Computed values

Task: estimate the r²SCAN molecular dynamics result for one impact of a neutral 5 eV H atom on amorphous Si3N4 with NH2 and NH (rearranged configuration) (incident along the normal, aimed at a point 0.1 Å from the highest Si atom, on a line that passes 0.60 Å from H 0.7 Å above the top and 0.66 Å from N at the top, slab at 0 K) (remark: not checked against measurements; one trajectory, not a mean; a learned potential made the glass).
Answer: kinetic energy of the H ejected from the front 1.43 eV and exit angle of the H ejected from the front (from the normal) 83 degrees